Simulation summary

OsCaSrH6 (space group F-43m), (110) surface plane, thickness t = 10.4 Å by PBEsol -> electron affinity 1.96 eV